Compound  Symmetry  Case  Theory  Remark  Isotropic ¹³C hyperfine coupling a [MHz]  Axial ¹³C hyperfine coupling b (A∥ = a + 2b) [MHz]
4H-silicon carbide  -  Ti in an interstitial position, 4H polytype, charge +1, spin 3/2, about C3v symmetry, nucleus: C with 4 Si at 1.86 to 1.89 Å, 3.94 Å from the atom with the most spin, mean of 3 alike  r2SCAN on HSE06 geometries  in a test radical the isotropic part was over 25% off the all-electron value  5.14  0.32
C (carbon)  #227  C–C defect pair (C_i–C_i), charge +1, spin 1/2, about C2h symmetry, nucleus: C with 4 C at 1.52 to 1.65 Å, 2.44 Å from the atom with the most spin, mean of 2 alike  r2SCAN on HSE06 geometries  in a test radical the isotropic part was over 25% off the all-electron value  10.7  1.82